Calculated properties

We ran HSE on LaNiGe₂ (001) (space group #63) (8.4 Å slab) and found that its calculated band gap is 0.00 eV.

When In2CS (space group R-3m) is calculated with HSE, the calculated band gap is 0.00 eV.